Calculated properties

| Formula | Space group | Functional | Result |
|---|---|---|---|
| Fe10W2Y | Immm | DFT-r2SCAN | V/N 14 Å^3/atom |
| Ba2InSbSe5 | Cmc21 | r2SCAN+rVV10 | ΔE(VB1–VB2) 0.39 eV |
| GaAuV2 | P4/nmm | DFT-r2SCAN | V 3d orbital occupancy per atom 3.9; band center ε_3d − EF of occupied V states -1.40 eV; Au 5d orbital occupancy per atom 9.6; band center ε_5d − EF of occupied Au states -5.10 eV; Ga 4s orbital occupancy per atom 1.2; band center ε_4s − EF of occupied Ga states -7.04 eV |
| La6RhTe2 | P-62m | r2SCAN+rVV10 | principal EFG component Vzz at the Rh site 11.5 ×10²¹ V/m²; EFG asymmetry parameter η at the Rh site 0.00; principal EFG component Vzz at the Te site -6.59 ×10²¹ V/m²; EFG asymmetry parameter η at the Te site 0.00 |